First-principles data

| Crystal | Space group | System | experiment | Functional | Result |
|---|---|---|---|---|---|
| 2H-AgCoO2 | - | - | - | DFT-PBEsol | density 7.718 g/cm³; mean distance to the nearest neighbour 1.948 Å; lattice constant a 2.843 Å; lattice constant c 12.22 Å; mean distance from the Co site to its 6 nearest neighbours 1.895 Å |
| PtRu2 | P-3m1 | - | - | DFT-PBEsol | density 15.78 g/cm³; mean distance to the nearest neighbour 2.609 Å; lattice constant a 2.696 Å; lattice constant c 6.643 Å; mean distance from the Ru site to its 12 nearest neighbours 2.684 Å |
| ZrHfC2 | P-6m2 | - | - | DFT-PBEsol | density 9.802 g/cm³; mean distance to the nearest neighbour 2.312 Å; lattice constant a 3.334 Å; lattice constant c 5.170 Å; mean distance from the Hf site to its 6 nearest neighbours 2.304 Å |
| Li3Ag | Pm-3m | - | - | DFT-PBEsol | density 3.297 g/cm³; mean distance to the nearest neighbour 2.840 Å; lattice constant a 4.017 Å; mean distance from Li to its 12 nearest neighbours 2.840 Å; mean distance from Ag to its 12 nearest neighbours 2.840 Å |
| NbRuAgAl | I-4m2 | - | - | DFT-PBEsol | density 8.816 g/cm³; mean distance to the nearest neighbour 2.685 Å; lattice constant a 3.797 Å; lattice constant c 8.594 Å; mean distance from the Nb site to its 12 nearest neighbours 2.806 Å |
| Al3NP2 | Imm2 | - | - | DFT-PBEsol | density 2.640 g/cm³; mean distance to the nearest neighbour 2.066 Å; lattice constant a 3.592 Å; lattice constant b 10.93 Å; lattice constant c 5.031 Å; mean distance from the Al site to its first shell of neighbours 2.097 Å |
| InB2N2P | I-4m2 | - | - | DFT-PBEsol | density 5.070 g/cm³; mean distance to the nearest neighbour 1.818 Å; lattice constant a 3.041 Å; lattice constant c 13.84 Å; mean distance from the In site to its 4 nearest neighbours 2.131 Å |
| CaMg2P2 | P-3m1 | - | - | DFT-PBEsol | density 2.365 g/cm³; mean distance to the nearest neighbour 2.642 Å; lattice constant a 4.216 Å; lattice constant c 6.870 Å; mean distance from the Mg site to its 4 nearest neighbours 2.581 Å |
| MoW7 | Im-3m | - | - | DFT-PBEsol | density 18.36 g/cm³; mean distance to the nearest neighbour 2.728 Å; lattice constant a 6.301 Å; mean distance from the Mo site to its 8 nearest neighbours 2.728 Å |
| fluorite-type PtAl2 | Fm-3m | +2.4% (110) biaxial strain | unstrained PtAl2 (Fm-3m): density 7.963 g/cm³ (X-ray) | DFT-PBEsol | density 7.955 g/cm³; mean distance to the nearest neighbour 2.553 Å; shortest distance from Pt to its first shell of neighbours 2.553 Å; longest distance from Pt to its first shell of neighbours 2.582 Å; strain normal to the (110) plane -3.284 % |
| ZB InP | - | +1.5% (001) biaxial strain | unstrained InP (F-43m): density 4.787 g/cm³ (300 K) | DFT-PBEsol | density 4.706 g/cm³; mean distance to the nearest neighbour 2.557 Å; shortest distance from In to its first shell of neighbours 2.557 Å; longest distance from In to its first shell of neighbours 2.557 Å; strain normal to the (001) plane -1.694 % |
| zincblende CdTe | - | +2% (001) biaxial strain | unstrained CdTe (zincblende, F-43m): density 5.87 g/cm³ | DFT-PBEsol | density 5.758 g/cm³; mean distance to the nearest neighbour 2.824 Å; shortest distance from Te to its first shell of neighbours 2.824 Å; longest distance from Te to its first shell of neighbours 2.824 Å; strain normal to the (001) plane -2.753 % |
| rock-salt TiC | Fm-3m | +2.4% biaxial strain in the (001) plane | unstrained TiC (cubic fcc, Fm-3m): density 4.91 g/cm³ | DFT-PBEsol | density 4.843 g/cm³; mean distance to the nearest neighbour 2.125 Å; shortest distance from C to its first shell of neighbours 2.125 Å; longest distance from C to its first shell of neighbours 2.198 Å; strain normal to the (001) plane -1.021 % |
| Ba3CdF8 | Pm-3m | - | - | DFT-PBEsol | density 5.339 g/cm³; mean distance to the nearest neighbour 2.479 Å; lattice constant a 5.947 Å; mean distance from Cd to its 8 nearest neighbours 2.429 Å; mean distance from Ba to its 8 nearest neighbours 2.628 Å |
| K2Mg2SbP | Imma | - | - | DFT-PBEsol | density 2.741 g/cm³; mean distance to the nearest neighbour 2.953 Å; lattice constant a 6.493 Å; lattice constant b 6.574 Å; lattice constant c 15.87 Å; mean distance from Sb to its 4 nearest neighbours 2.906 Å |
| SbCuS2 | P3m1 | - | SbCuS2 (chalcostibite, Pnma): density 4.95 g/cm³ | DFT-PBEsol | density 5.179 g/cm³; mean distance to the nearest neighbour 2.377 Å; lattice constant a 3.855 Å; lattice constant c 6.214 Å; mean distance from the Sb site to its 6 nearest neighbours 2.769 Å |
| TaHfC2 | P4/mmm | - | Ta0.5Hf0.5C (alloy, rock salt, Fm-3m): density 13.6 g/cm³ (X-ray diffraction) | DFT-PBEsol | density 13.83 g/cm³; mean distance to the nearest neighbour 2.251 Å; lattice constant a 3.198 Å; lattice constant c 4.501 Å; mean distance from the Hf site to its 6 nearest neighbours 2.258 Å |
| NbC | Pm-3m | - | NbC (B1 (rock salt), Fm-3m): density 7.78 g/cm³ | DFT-r2SCAN | density 6.259 g/cm³; mean distance to the nearest neighbour 2.185 Å; lattice constant a 4.371 Å; mean distance from the C site to its 4 nearest neighbours 2.185 Å |
| CsKCl2 | P4/mmm | - | - | DFT-PBEsol | density 2.746 g/cm³; mean distance to the nearest neighbour 3.323 Å; mean distance from K to its 6 nearest neighbours 3.324 Å; mean distance from Cs to its 6 nearest neighbours 3.324 Å |
| zincblende BP | F-43m | -3% (001) biaxial strain | unstrained BP (F-43m): density 2.9 g/cm³ | DFT-PBEsol | density 3.149 g/cm³; mean distance to the nearest neighbour 1.928 Å; shortest distance from P to its first shell of neighbours 1.928 Å; longest distance from P to its first shell of neighbours 1.928 Å; strain normal to the (001) plane 1.399 % |
| CdBeSeTe | P3m1 | - | - | DFT-PBEsol | density 5.453 g/cm³; mean distance to the nearest neighbour 2.458 Å; lattice constant a 4.063 Å; lattice constant c 6.988 Å; mean distance from the Be site to its 4 nearest neighbours 2.417 Å |
| ScGaAlN3 | P3m1 | - | - | DFT-PBEsol | density 5.266 g/cm³; mean distance to the nearest neighbour 2.106 Å; lattice constant a 3.023 Å; lattice constant c 7.320 Å; mean distance from the Ga site to its 6 nearest neighbours 2.126 Å |
| NaCl-type KI | - | - | density 3.115 g/cm³, a = 7.05 Å (298 K) | DFT-PBEsol | density 3.196 g/cm³; mean distance to the nearest neighbour 3.507 Å; lattice constant a 7.014 Å; mean distance from the K site to its 6 nearest neighbours 3.507 Å |
| h-ScN | P63/mmc | - | ScN (cubic, Fm-3m): density 4.21 g/cm³ (theoretical density) | DFT-PBEsol | density 3.709 g/cm³; mean distance to the nearest neighbour 2.134 Å; mean distance from Sc to its 4 nearest neighbours 2.158 Å |